According to detailed balance with unit sticking on optB88-vdW//rev-vdW-DF2, Mo(111) with adsorbed CH3CCH (remark: the same calculation in rev-vdW-DF2 missed its lab check on binding energies) has a log10 of the desorption rate constant in s⁻¹ (200 °C) of -13.8, a log10 of the desorption rate constant in s⁻¹ (300 °C) of -8.4 and a log10 of the desorption rate constant in s⁻¹ (400 °C) of -4.5.
According to detailed balance with unit sticking on rev-vdW-DF2, MoCl4* on Si-terminated t-MoSi2(112) (remark: this method missed its lab check on binding energies) has a log10 of the desorption rate constant in s⁻¹ (200 °C) of -10.2, a log10 of the desorption rate constant in s⁻¹ (300 °C) of -5.4 and a log10 of the desorption rate constant in s⁻¹ (400 °C) of -2.0.
According to detailed balance with unit sticking on optB88-vdW//rev-vdW-DF2, Ru(0001) with adsorbed CH4 (remark: the same calculation in rev-vdW-DF2 missed its lab check on binding energies) has a log10 of the desorption rate constant in s⁻¹ (200 °C) of 10.9, a log10 of the desorption rate constant in s⁻¹ (300 °C) of 11.1 and a log10 of the desorption rate constant in s⁻¹ (400 °C) of 11.1.